First-principles data

amorphous SiO2 with 4.1 Si-CH3 per nm², band of the antisymmetric Si-C stretch of CH3 bonded to Si (mixed with the rock of CH3 bonded to Si; motion of the slab's own bonds; one mode per cell), 1.5 nm² cell by rev-vdW-DF2 (remark: such values missed their lab check in r2SCAN+rVV10; one small patch, and a learned potential made the glass) => ν̃_harm 796 cm-1